Simulation summary

r2SCAN meta-GGA run on Hf6Mg2CN7 (Fm-3m) finished: bulk modulus B = 254 GPa
r2SCAN meta-GGA run on Zr4C3 (C2/c) finished: magnetic moment per atom = 0.00 μB per atom
r2SCAN meta-GGA run on Ti23N40 (I4/mmm) finished: formation energy from the elements = -1.33 eV/atom
ensemble Monte Carlo (on r2SCAN's valleys corrected by HSE06) run on ordered ZnSe0.25S0.75 (Amm2) finished: average electron velocity over the first 50 nm at 100 kV/cm = 2.19 10⁷ cm/s, electron drift velocity at 100 kV/cm = 1.43 10⁷ cm/s
r2SCAN+rVV10 run on YbCaSi (110) (F-43m) finished: E_vac − EF = 2.89 eV
a fit to the RPA's screening (on r2SCAN's bands) run on GeSiAs2 (R3m) finished: screening parameter μ = 1.20 Å⁻¹
r2SCAN meta-GGA run on Ga2Fe9Ge3Te8 (P-6m2) finished: smallest unscreened plasma frequency for any polarisation direction = 0.39 eV, intraband plasma frequency maximised over crystal directions = 3.13 eV, plasma frequency along the a axis = 3.13 eV, intraband plasma frequency for b-axis polarisation = 3.13 eV, plasma frequency along the c axis = 0.39 eV, rms Fermi velocity = 4.01 10⁵ m/s
r2SCAN meta-GGA run on RhTc8Ge (100) (Amm2) finished: specific surface energy = 2.29 J/m²